1. ordered Mg₀.₅Hg₀.₅S in P3m1, No. 156, +1.5% uniaxial strain along [1-100]: HSE06 a-axis length 4.153 Å, lattice parameter c 13.23 Å, mass per unit volume 4.911 g/cm3, average nearest-neighbor distance 2.494 Å, minimum first-shell distance around S 2.453 Å, largest S–ligand distance in the first coordination shell 2.571 Å